{"formula": "ordered Ta0.5Nb0.5C", "sg": "P-6m2", "xc": "DFT-LDA", "lattice constant a [Å]": 3.006, "lattice constant c [Å]": 5.687}
{"formula": "Cs4PdPtC4", "sg": "P-3m1", "case": "Co substituting for Pd, 1 in 4", "xc": "GGA-PBE", "lattice constant a [Å]": 5.760, "lattice constant c [Å]": 10.48, "mean distance from the doped site to its 2 nearest neighbours [Å]": 1.920, "change in volume per atom [%]": -0.407}